Calculated properties

[r2SCAN+rVV10] t-phase ZrO2 (space group P42/nmc) with 12.5 cation% La and 6.25 cation% W, 0 GPa, Zr26La4W2O64 quasirandom supercell, single configuration (remark: not checked against measurements; the tetragonal cell is distorted, and is tetragonal only on average; the cell is held, and may deform if free): average high-frequency dielectric constant ε∞ = 5.07
[r²SCAN] monoclinic (P21/c) ZrO2 with Sr on 6.25% of the cation sites and W on 6.25% of the cation sites, stress-free, one quasi-random Zr28Sr2W2O64 cell (remark: not checked against measurements): average high-frequency dielectric constant ε∞ = 4.90
[PBEsol] Tm-doped monoclinic Hf0.5Zr0.5O2 (P21/c) with Tm on 6.25% of cation sites and charge-compensating vacancies on 1.56% of O sites, 0 GPa, Hf15Zr15Tm2O63 quasirandom supercell, single configuration (remark: not checked against measurements): average high-frequency dielectric constant ε∞ = 5.03
[PBEsol] tetragonal (P42/nmc) phase of Hf0.5Zr0.5O2 with cation-site Ga on 3.12% of cation sites and anion-site F on 1.56% of anion sites, 0 GPa, Zr16Hf15GaO63F quasirandom supercell, single configuration (remark: not checked against measurements): average high-frequency dielectric constant ε∞ = 5.31
[r²SCAN] tetragonal (P42/nmc) phase of HfO2 doped with Lu on 6.25% of cation sites, with 1.56% of the O sites vacant for charge compensation, on a (111) polar-phase template at 0% epitaxial strain, in its own energetically favored orientation, one Hf30Lu2O63 quasirandom configuration (remark: not checked against measurements; the tetragonal cell is distorted, and is tetragonal only on average): average high-frequency dielectric constant ε∞ = 4.65
[r2SCAN+rVV10] non-centrosymmetric orthorhombic Pca21 HfO2 with Se on 1.56% of the anion positions, supercell of Hf32O63Se, σij = 0 for all components (remark: not checked against measurements): average high-frequency dielectric constant ε∞ = 4.86
[r²SCAN] monoclinic (P21/c) HfO2 with Ag on 6.25% of the cation sites and compensating vacancies on 4.69% of the O sites, stress-free, one quasi-random Hf30Ag2O61 cell (remark: not checked against measurements): average high-frequency dielectric constant ε∞ = 4.54
[LDA] polar orthorhombic (Pca21) HfO2 with Sr on 3.12% of the cation sites and Ta on 6.25% of the cation sites, stress-free, one quasi-random Hf29Ta2SrO64 cell (remark: not checked against measurements): average high-frequency dielectric constant ε∞ = 5.20
[LDA] polar orthorhombic (Pca21) ZrO2 with La on 3.12% of the cation sites and H on 1.56% of the anion sites, 0 GPa, Zr31LaO63H quasirandom supercell, single configuration (remark: not checked against measurements): average high-frequency dielectric constant ε∞ = 5.50
[LDA] t-phase HfO2 (space group P42/nmc) with 6.25 cation% Sc and 6.25 cation% P, 0 GPa, Hf28Sc2P2O64 quasirandom supercell, single configuration (remark: not checked against measurements; the tetragonal cell is distorted, and is tetragonal only on average; the cell is held, and may deform if free): average high-frequency dielectric constant ε∞ = 5.02
[HSE06] tetragonal (P42/nmc) Hf0.25Zr0.75O2 with Mg on 3.12% of the cation sites and compensating vacancies on 1.56% of the O sites, stress-free, one quasi-random Zr24Hf7MgO63 cell (remark: not checked against measurements): average high-frequency dielectric constant ε∞ = 4.61
[r2SCAN+rVV10] ZrO2:(Mg,Mo) in the polar Pca2₁ phase, on 6.25% and 6.25% of cation sites respectively, 0 GPa, Zr28Mg2Mo2O64 quasirandom supercell, single configuration (remark: not checked against measurements): average high-frequency dielectric constant ε∞ = 5.19
[LDA] HfO2:(Sr,Mo) in the polar Pca2₁ phase, on 3.12% and 3.12% of cation sites respectively, 0 GPa, Hf30SrMoO64 quasirandom supercell, single configuration (remark: not checked against measurements): average high-frequency dielectric constant ε∞ = 5.31
[LDA] monoclinic (P21/c) Hf0.25Zr0.75O2 with Gd on 6.25% of the cation sites and compensating vacancies on 1.56% of the O sites, stress-free, one quasi-random Zr23Hf7Gd2O63 cell (remark: not checked against measurements): average high-frequency dielectric constant ε∞ = 5.13
[r2SCAN+rVV10] tetragonal (P42/nmc) HfO2 with La on 3.12% of the cation sites and H on 1.56% of the anion sites, stress-free, one quasi-random Hf31LaO63H cell (remark: not checked against measurements; the tetragonal cell is distorted, and is tetragonal only on average; the cell is held, and may deform if free): average high-frequency dielectric constant ε∞ = 4.76
[HSE06] Al-Mo co-doped m-Hf0.5Zr0.5O2 (P21/c), 12.5 cat% Al and 6.25 cat% Mo, 0 GPa, Hf13Zr13Al4Mo2O64 quasirandom supercell, single configuration (remark: not checked against measurements): average high-frequency dielectric constant ε∞ = 4.40
[HSE06] ZrO2:(Ga,V) in the polar Pca2₁ phase, on 3.12% and 3.12% of cation sites respectively, 0 GPa, Zr30GaVO64 quasirandom supercell, single configuration (remark: not checked against measurements): average high-frequency dielectric constant ε∞ = 4.71
[HSE06] Pca2₁ Hf0.5Zr0.5O2:C (1.56% anion-site substitution, 1.56% of O sites vacant for charge compensation), 0 GPa, Hf16Zr16CO62 quasirandom supercell, single configuration (remark: not checked against measurements): average high-frequency dielectric constant ε∞ = 4.67
[HSE06] non-centrosymmetric orthorhombic Pca21 HfO2 with Se on 3.12% of the anion positions, supercell of Hf32O62Se2, σij = 0 for all components (remark: not checked against measurements): average high-frequency dielectric constant ε∞ = 4.67
[r2SCAN+rVV10] tetragonal (P42/nmc) phase of Hf0.25Zr0.75O2 doped with Y on 6.25% of cation sites, with 1.56% of the O sites vacant for charge compensation, 0 GPa, Zr23Hf7Y2O63 quasirandom supercell, single configuration (remark: not checked against measurements): average high-frequency dielectric constant ε∞ = 4.96
[r2SCAN+rVV10] HfO2:(La,V) in the polar Pca2₁ phase, on 3.12% and 3.12% of cation sites respectively, 0 GPa, Hf30LaVO64 quasirandom supercell, single configuration (remark: not checked against measurements): average high-frequency dielectric constant ε∞ = 4.85
[r²SCAN] Ti-doped tetragonal Hf0.75Zr0.25O2 (P42/nmc) with 6.25% of the cation sites substituted, 0 GPa, Hf23Zr7Ti2O64 quasirandom supercell, single configuration (remark: not checked against measurements; the tetragonal cell is distorted, and is tetragonal only on average; the cell is held, and may deform if free): average high-frequency dielectric constant ε∞ = 4.87
[r²SCAN] monoclinic (P21/c) HfO2 with Sr on 6.25% of the cation sites and Nb on 12.5% of the cation sites, stress-free, one quasi-random Hf26Nb4Sr2O64 cell (remark: not checked against measurements): average high-frequency dielectric constant ε∞ = 4.71
[r2SCAN+rVV10] monoclinic (P21/c) Hf0.5Zr0.5O2 with Ba on 6.25% of the cation sites and Nb on 12.5% of the cation sites, stress-free, one quasi-random Hf13Zr13Nb4Ba2O64 cell (remark: not checked against measurements; the monoclinic phase is strongly distorted): average high-frequency dielectric constant ε∞ = 4.83
[r²SCAN] Sr-Ta co-doped m-Hf0.5Zr0.5O2 (P21/c), 6.25 cat% Sr and 12.5 cat% Ta, 0 GPa, Hf13Zr13Ta4Sr2O64 quasirandom supercell, single configuration (remark: not checked against measurements): average high-frequency dielectric constant ε∞ = 4.74
[LDA] m-phase (P21/c) ZrO2 containing 6.25 at.% Al on a cation basis and compensating V_O on 1.56% of the O sites, with Al successively filling adjacent cation planes parallel to (001) of the polar phase, supercell of Zr30Al2O63, σij = 0 for all components (remark: not checked against measurements): average high-frequency dielectric constant ε∞ = 5.16
[HSE06] polar orthorhombic (Pca21) ZrO2 with Sc on 6.25% of the cation sites and H on 3.12% of the anion sites, 0 GPa, Zr30Sc2O62H2 quasirandom supercell, single configuration (remark: not checked against measurements): average high-frequency dielectric constant ε∞ = 4.68
[PBEsol] t-phase ZrO2 (space group P42/nmc) with 6.25 cation% Sr and 12.5 cation% Nb, 0 GPa, Zr26Nb4Sr2O64 quasirandom supercell, single configuration (remark: not checked against measurements; the tetragonal cell is distorted, and is tetragonal only on average): average high-frequency dielectric constant ε∞ = 5.52
[LDA] monoclinic (P21/c) HfO2 with Ga on 9.38% of the cation sites and V on 9.38% of the cation sites, stress-free, one quasi-random Hf26Ga3V3O64 cell (remark: not checked against measurements): average high-frequency dielectric constant ε∞ = 5.36
[HSE06] Gd,Ti-codoped m-Hf0.5Zr0.5O2 (P21/c), 6.25% Gd and 3.12% Ti per cation site, compensating V_O on 1.56% of O sites, 0 GPa, Zr15Hf14Gd2TiO63 quasirandom supercell, single configuration (remark: not checked against measurements): average high-frequency dielectric constant ε∞ = 4.36
[r2SCAN+rVV10] 6.25 cat% La-doped t-HfO2 (P42/nmc) with charge-compensating vacancies on 1.56% of the oxygen sites and dopants filling, one after another, neighboring cation layers normal to the polar-phase b axis, supercell of Hf30La2O63, σij = 0 for all components (remark: not checked against measurements; the tetragonal cell is distorted, and is tetragonal only on average): average high-frequency dielectric constant ε∞ = 4.72
[r2SCAN+rVV10] tetragonal (P42/nmc) HfO2 with Si on 6.25% of the cation sites and Sn on 6.25% of the cation sites, stress-free, one quasi-random Hf28Si2Sn2O64 cell (remark: not checked against measurements; the tetragonal cell is distorted, and is tetragonal only on average): average high-frequency dielectric constant ε∞ = 4.61